Computed values

Task: estimate the DFT (r2SCAN) result for Sn substituting for Ga in TiIrZnGa (F-43m) (1 in 8) (remark: doubtful: the moment doesn't fit the electron count, so bands are partly filled on this k-mesh).
Answer: total spin moment per cell 0.778 μB and highest spin moment of any atom 0.067 μB

Task: estimate the DFT (LDA) result for mercury replacing boron (Hg_B) (site 1 of 2) in Cd2B2O5 (P-1, no. 2) (substituted fraction x = 1/8).
Answer: total spin moment per cell 1 μB and highest spin moment of any atom 0.557 μB

Q: What does r²SCAN+D3(BJ)-ATM give for Cl substituting for S in FrAg3S2 (P-3m1) (1 in 12)?
A: The total spin moment per cell is 1 μB and the highest spin moment of any atom is 0.165 μB.

Task: estimate the r²SCAN+D3(BJ)-ATM result for lanthanum replacing strontium (La_Sr) in Sr3ScRhO6 (R-3c, no. 167) (substituted fraction x = 1/12).
Answer: total spin moment per cell 1 μB and highest spin moment of any atom 0.354 μB

Q: What does r²SCAN+rVV10 give for neutral tellurium on the antimony site (Te_Sb) (site 3 of 3) in a sheet of ScSbSe2Te (30-atom supercell) (remark: doubtful)?
A: The total spin moment per cell is 0.333 μB and the highest spin moment of any atom is 0.106 μB.

Task: estimate the WC result for magnesium replacing silicon (Mg_Si) in zircon-type ZrSiO4 (substituted fraction x = 1/6).
Answer: total spin moment per cell 2 μB and highest spin moment of any atom 0.285 μB

Task: estimate the SOGGA result for bismuth replacing antimony (Bi_Sb) in U3Pd3Sb4 (I-43d, no. 220) (substituted fraction x = 1/16).
Answer: total spin moment per cell 24 μB and highest spin moment of any atom 2.027 μB

Task: estimate the AM05 result for nitrogen replacing oxygen (N_O) (6-fold site) in Rb2LaNb2O7Cl (P4/mmm, no. 123) (7.14% N substitution).
Answer: total spin moment per cell 1 μB

Q: What does r²SCAN+D3(BJ)-ATM give for phosphorus replacing oxygen (P_O) (5-fold site) in Ba2LaNbO6 (C2/m, no. 12) (substituted fraction x = 1/24)?
A: The total spin moment per cell is 1 μB and the highest spin moment of any atom is 0.501 μB.

Q: What does r²SCAN+rVV10 give for a neutral chromium vacancy defect (Vac_Cr) in Ca2CrNbO6 (P2_1/c, no. 14) (40-atom supercell) (remark: not the ground state)?
A: The total spin moment per cell is 6 μB and the highest spin moment of any atom is 1.798 μB.

Task: estimate the GAM result for Li substituting for Si (site 1 of 3) in 6H-SiC (P63mc) (1 in 24) (remark: doubtful).
Answer: total spin moment per cell 1 μB

Q: What does WC give for iridium replacing silicon (Ir_Si) in eulytite (Bi4Si3O12) (substituted fraction x = 1/6)?
A: The total spin moment per cell is 3 μB and the highest spin moment of any atom is 1.134 μB.

Q: What does r²SCAN+D3(BJ) give for a neutral S vacancy (site 3 of 3) in Ba6S5Te (C2/m) (36-atom cell) (remark: doubtful: the moment doesn't fit the electron count, so bands are partly filled on this k-mesh)?
A: The total spin moment per cell is 0.944 μB and the highest spin moment of any atom is 0.030 μB.

Q: What does DFT-PBEsol give for iridium replacing lithium (Ir_Li) in layered LiNbO2 (5.56% Ir substitution)?
A: The total spin moment per cell is 2 μB and the highest spin moment of any atom is 1.290 μB.

Q: What does B3PW91 give for Cd substituting for In in InGaP2 (R-3m) (1 in 8) (remark: doubtful)?
A: The total spin moment per cell is 0.000 μB and the highest spin moment of any atom is 0.000 μB.

Q: What does r²SCAN+rVV10 give for a neutral Mn vacancy (6-fold site) in Nb6Mn3O11 (P-3m1) (40-atom cell) (remark: not the ground state)?
A: The total spin moment per cell is 23 μB and the highest spin moment of any atom is 4.340 μB.

Q: What does r²SCAN+D3(BJ)-ATM give for a neutral Al vacancy (3-fold site) in LuAl3C3 (P63/mmc) (56-atom cell) (remark: doubtful: the moment doesn't fit the electron count, so bands are partly filled on this k-mesh)?
A: The total spin moment per cell is 2.044 μB and the highest spin moment of any atom is 0.400 μB.

Q: What does DFT (LDA) give for sodium replacing silicon (Na_Si) in stishovite (SiO2) (P4_2/mnm, no. 136) (12.5% Na substitution) (remark: doubtful: the moment doesn't fit the electron count, so bands are partly filled on this k-mesh)?
A: The total spin moment per cell is 1.253 μB and the highest spin moment of any atom is 0.368 μB.

Task: estimate the EV93 result for germanium replacing bismuth (Ge_Bi) in BaBi2Al2O7 (R32, no. 155) (substituted fraction x = 1/8).
Answer: total spin moment per cell 1.001 μB and highest spin moment of any atom 0.307 μB

Q: What does DFT (r2SCAN) give for N substituting for O (site 1 of 4) in LiScAs2O7 (C2) (1 in 21)?
A: The total spin moment per cell is 1 μB and the highest spin moment of any atom is 0.660 μB.

Q: What does DFT-PBEsol give for cadmium replacing gallium (Cd_Ga) in NiGaAlO4 (Imma, no. 74) (substituted fraction x = 1/4) (remark: not the ground state)?
A: The total spin moment per cell is 7 μB and the highest spin moment of any atom is 1.444 μB.

Q: What does HSEsol give for mercury replacing silver (Hg_Ag) in Cr2AgS4 (I4_1/amd, no. 141) (substituted fraction x = 1/4)?
A: The total spin moment per cell is 21.73 μB and the highest spin moment of any atom is 3.024 μB.

Q: What does DFT-PBEsol give for Fe substituting for Nb in wolframite-type ScNbO4 (P2/c) (1 in 4)?
A: The total spin moment per cell is 3 μB and the highest spin moment of any atom is 2.088 μB.

Q: What does hybrid DFT (HSE06) give for manganese replacing nickel (Mn_Ni) in Ni2InO4 (I4_1/amd, no. 141) (substituted fraction x = 1/8)?
A: The total spin moment per cell is 15 μB and the highest spin moment of any atom is 2.818 μB.